First-principles data

Within PBEsol, GeSi₆ (R3m, rhombohedral) (+1% (0001) biaxial strain) is found to have a length of lattice vector a of 3.905 Å, a c of 65.93 Å, a ρ of 2.760 g/cc, an avg. NN distance rNN of 2.363 Å, a minimum first-shell coordination distance d_min of Ge of 2.394 Å and a longest Ge bond length in the first coordination shell of 2.403 Å.
PtIrSi (F-43m, cubic) was studied in PBE, where its average DOS within approximately ±0.2 eV of the Fermi level equals 0.311 states/eV per atom and its average electron speed at the Fermi level equals 9.980 10⁵ m/s.
zinc-blende GaSb (uniaxially strained by -3% along [111]) was studied in rev-vdW-DF2, where its lowest ω_opt(Γ) (< 0 if imaginary) equals 208.4 cm-1.
Within r2SCAN, Ba3O2Se (P-3m1) is found to have a ΔHf of -2.56 eV/atom.
GaLuO3 (P63/mmc) was studied in MACE-MPA-0 (machine-learned potential), where its mean atomic volume equals 13.0 Å³ per atom.
Fe3O4 (F-43m) was studied in HSEsol, where its maximum site-projected spin moment equals 3.802 μ_B. Experimentally, Fe3O4 (Fd-3m) has an ordered moment of 3.7 μB (powder, for Fe, 298 K, B (octahedral) site, room temperature uncertain).
SnHf2SiO8 (Pm) was studied in LDA, where its calculated band-gap energy equals 2.75 eV.
Th₂N₂Se (I4/mmm, tetragonal) (at the lattice parameters of Th₂N₂Te) was studied in PBEsol, where its hole conductivity effective mass (directional harmonic mean) equals 0.399 mₑ.